Simulation summary

According to GGA-PBE, Nb5TaN6 [P-6m2] (ε_biax = +2.4% in the (0001) plane) has a strain normal to the (0001) plane of -1.210 %.
At the GGA-PBEsol level, WC-type tantalum mononitride (ε_biax = +1.5% in the (0001) plane) shows a strain normal to the (0001) plane of -0.538 %.
At the GGA-PBEsol level, wurtzite indium(III) nitride [P6_3mc] (ε_biax = +0.5% in the (0001) plane) shows a strain normal to the (0001) plane of -0.405 %.
According to GGA-PBEsol, ordered HgS0.5Te0.5 [P3m1] (ε_biax = +1% in the (0001) plane) has a strain normal to the (0001) plane of -0.813 %.
At the GGA-PBEsol level, Fe2BiTiO6 [R3] (ε_biax = +3% in the (0001) plane) shows a strain normal to the (0001) plane of -3.754 %.
According to r²SCAN, Ag3La3Si2Ge [P-6] (ε_biax = -0.5% in the (0001) plane) has a strain normal to the (0001) plane of 0.385 %.
According to rev-vdW-DF2, HfSnO3 [R-3] (ε_biax = -3% in the (0001) plane) has a strain normal to the (0001) plane of 3.442 %.
According to GGA-PBE, ordered Na0.5Li0.5Ta0.5Nb0.5O3 [R3] (ε_biax = +2.4% in the (0001) plane) has a strain normal to the (0001) plane of -1.175 %.
At the r²SCAN level, ordered Sn0.5Si1.5Ge3Pb [P31m] (ε_biax = -0.8% in the (0001) plane) shows a strain normal to the (0001) plane of 0.241 %.
At the PBE+D3(BJ) level, WMo2VS8 [P3m1] (+1.5% biaxial strain in the (0001) plane) shows a strain normal to the (0001) plane of -0.492 %.
At the LDA level, AlHf2Be2Sb [P-6m2] (ε_biax = +0.8% in the (0001) plane) shows a strain normal to the (0001) plane of -0.755 %.
At the rev-vdW-DF2 level, CdCl2-type cobalt(II) chloride (ε_biax = -1.5% in the (0001) plane) shows a strain normal to the (0001) plane of 0.963 %.
At the r²SCAN level, hcp ruthenium metal (ε_biax = +0.75% in the (0001) plane) shows a strain normal to the (0001) plane of -0.427 %.
According to LDA, ordered In0.5Ga0.5N [P3m1] (ε_biax = +0.75% in the (0001) plane) has a strain normal to the (0001) plane of -0.458 %.
At the GGA-PBE level, ordered NaTa0.5Nb0.5O3 [R3] (ε_biax = +1% in the (0001) plane) shows a strain normal to the (0001) plane of -0.550 %.
According to GGA-PBE, Sn2CSi [R3m] (ε_biax = +1% in the (0001) plane) has a strain normal to the (0001) plane of -0.391 %.
According to r2SCAN+D3(BJ), ordered PtS0.75Se1.25 [P3m1] (ε_biax = +1.2% in the (0001) plane) has a strain normal to the (0001) plane of -2.730 %.
According to GGA-PBEsol, Sc2Ta2Al3 [P6/mmm] (-1% biaxial strain in the (0001) plane) has a strain normal to the (0001) plane of 0.445 %.
According to GGA-PBEsol, ScInGa2O6 [P-3m1] (-1% biaxial strain in the (0001) plane) has a strain normal to the (0001) plane of 1.034 %.
According to GGA-PBE, GdH3O3 [P6_3/m] (ε_biax = -1% in the (0001) plane) has a strain normal to the (0001) plane of 0.719 %.
According to GGA-PBEsol, AlCdY3S7 [P6_3] (ε_biax = +1.5% in the (0001) plane) has a strain normal to the (0001) plane of -1.497 %.
According to GGA-PBE, YScGaN3 [P3m1] (-1% biaxial strain in the (0001) plane) has a strain normal to the (0001) plane of 0.486 %.
At the GGA-PBEsol level, ordered Sn0.5Ge0.5S0.5Te0.5 [R3m] (ε_biax = -3.6% in the (0001) plane) shows a strain normal to the (0001) plane of 4.300 %.
At the GGA-PBEsol level, ordered YIn0.5Ga0.5O3 [P-6m2] (ε_biax = +1% in the (0001) plane) shows a strain normal to the (0001) plane of -1.139 %.